hexagonal Sc2Ni12P7 (P-6) / PBEsol+DMFT at 600 K with a fixed double counting / smaller of the magnetic-ion shares of the valence and conduction band edge states in DMFT, taken as 0 when no gap exists or a wide band sets it: 0.00 %
rhombohedral LiFeGeO4 (R3) / HSE06 / theoretical minimum vertical gap between the valence and conduction bands: 4.60 eV / mass density: 3.68 g cm⁻³ / E_compound − E_competing phases: -9 meV per atom
orthorhombic Ca4N2S (Cmcm) / r2SCAN+rVV10 / E_f: -1.41 eV per atom
MgCoNi (Amm2) / r2SCAN / mass density: 6.03 g cm⁻³ / E_compound − E_competing phases: 27 meV per atom / cohesive energy: 3.77 eV per atom / D(EF): 0.62 per eV per atom
arsenopyrite-type RuSbTe / r2SCAN / theoretical band gap: 0.70 eV; vs measured: band gap 0.5 eV
hexagonal Er2CoAl3 (P6_3/mmc) / r2SCAN / mass density: 7.18 g cm⁻³ / E_compound − E_competing phases: -4 meV per atom / D(EF): 0.47 per eV per atom
rock-salt PbTe (Fm-3m) / rev-vdW-DF2 / mass density: 8.03 g cm⁻³ / E_compound − E_competing phases: -234 meV per atom; vs measured: density 8242 kg/m³, or 8.242 g/cm³ (cubic, 300 K)
tetragonal MgCdZn2Te4 (I-42m), (110) surface plane / r2SCAN+rVV10 / surface energy per unit area: 0.42 J m-2
Ru2TiGe (Fm-3m), (100) surface / r2SCAN / surface energy per unit area: 2.85 J m-2
elpasolite Cs2LiYCl6 (Fm-3m) / r2SCAN+rVV10 / mass density: 3.40 g cm⁻³ / E_compound − E_competing phases: -28 meV per atom / cohesive energy: 4.08 eV per atom; vs measured: density 3.31 g/cm³
rhombohedral Cs2Ca2TeO6 (R-3) / r2SCAN / volume per atom: 18.8 A^3/atom
orthorhombic Ti6TlSb (Amm2) / r2SCAN / mass density: 7.04 g cm⁻³ / E_compound − E_competing phases: 15 meV per atom / cohesive energy: 4.34 eV per atom / D(EF): 0.78 per eV per atom
tetragonal GaCr3S6 (I4_1/amd) / r2SCAN / E_f: -1.00 eV per atom
cubic Cs2TlF6 (Fm-3m) / r2SCAN (remark: the magnetic order is undecided) / largest local moment: 0.15 μ_B / volume magnetization μ0M: 0.06 T / magnitude of the spin polarization at the Fermi level: 100 % / ferromagnetic stabilization energy relative to the lowest competing magnetic order: 2 meV per magnetic atom
tetragonal BaCdSbF (P4/nmm) / HSE06 / theoretical band gap: 0.87 eV
claudetite (As2O3) (P21/c) / r2SCAN+rVV10 / E_f: -1.30 eV per atom; vs measured: formation enthalpy -312.8 kcal/mol for As4O6 (monoclinic, 298 K)
orthorhombic Ti2Sn3 (Cmce) / r2SCAN / volume per atom: 20.9 A^3/atom
trigonal HgAs2O6 (P-31m), (10-11) surface plane / r2SCAN / surface energy per unit area: 0.79 J m-2
sibirskite (CaBO2(OH)) / r2SCAN, Reuss's bound at 300 K / bulk modulus (Reuss bound) at 300 K calculated with r²SCAN: 70.1 GPa
tetragonal Ti5SnSb2 (I4/mcm) / r2SCAN (remark: the magnetic order is undecided) / magnetic moment: 0.07 μ_B/atom
monoclinic SbSe2 (C2/m) / r2SCAN+rVV10 / volume per atom: 27.4 A^3/atom
cubic TiW3 (Fm-3m) / r2SCAN / mass density: 15.77 g cm⁻³ / E_compound − E_competing phases: 35 meV per atom / cohesive energy: 7.19 eV per atom / D(EF): 0.78 per eV per atom
tetragonal NbRh4Pt4 (I4/mmm), (211) surface plane / r2SCAN / surface energy per unit area: 2.48 J m-2
monoclinic Ra8Sb4O17 (Cm) / r2SCAN / mass density: 8.03 g cm⁻³ / E_compound − E_competing phases: 41 meV per atom / cohesive energy: 4.76 eV per atom
triclinic Fe13Ge2 (P-1) / PBEsol / volume per atom: 11.2 A^3/atom
orthorhombic Li2SiO3 (Cmc2_1), (100) surface plane / r2SCAN+rVV10 / surface energy per unit area: 0.81 J m-2
triclinic HfZrO4 (P-1) / r2SCAN+rVV10 / shear modulus: 99 GPa / Young modulus: 251 GPa
CuAlCr4S8 (F-43m), (100) surface / r2SCAN (remark: may be polar) / surface energy per unit area: 0.73 J m-2
monoclinic CoMnV4O12 (C2/m) / r2SCAN+U / volume per atom: 11.2 A^3/atom
stannite CuZn2GaS4 / r2SCAN / shear modulus: 37 GPa / Young modulus: 97 GPa
PuNi3-type ThFe3 / r2SCAN / shear modulus: 47 GPa / Young modulus: 123 GPa
orthorhombic Mn5Ir (Cmmm), double counting: fixed, bands: r2scan, kelvin: 600 / r2SCAN+DMFT at 600 K with a fixed double counting, paramagnetic / theoretical paramagnetic-phase band gap from dynamical mean-field theory: 0.0 eV / largest long-lived local moment of the paramagnet along a single axis from dynamical mean-field theory: 2.82 μ_B / largest instantaneous local magnetic moment along one axis from DMFT: 3.23 μ_B